Computed values

cubic InP in F-43m, CTB on (111), a rotation twin / PBEsol on r2SCAN geometries (remark: not checked against measurements) / fault energy per unit area: 9.1 mJ/m²
α-Al2O3(0001) bearing 15.3 bridging OH groups per nm², after uptake of 1.5 HCl per nm², 1.37 nm² cell / HSE06//r2SCAN+rVV10 / surface-modification-induced change in vacuum level relative to the electrostatic potential at the slab center: 1.98 eV
Ni2Zn3Ge in Fd-3m, r2SCAN structure / LAK / average Fermi velocity: 6.08 ×10⁵ m/s
gaseous NiHI⁻, doublet, anion of: hydridoiodonickel / ωB97X-D3(BJ) / net Hirshfeld charge on the Ni atom: -0.24 e / net Hirshfeld charge on the H atom: -0.24 e / net Hirshfeld charge on the I atom: -0.52 e / Ni Hirshfeld spin population: 1.01 / H Hirshfeld spin population: -0.01 / I Hirshfeld spin population: -0.01